Simulation summary

HSE06 hybrid DFT gives the (001) surface of CuAu2Te4 (C2/m) (12.1 Å film) a vacuum work function of 4.77 eV.
r2SCAN meta-GGA predicts that Mg8LaSb6 (R-3) has a lattice constant a of 8.088 angstrom and a lattice parameter c of 21.91 angstrom.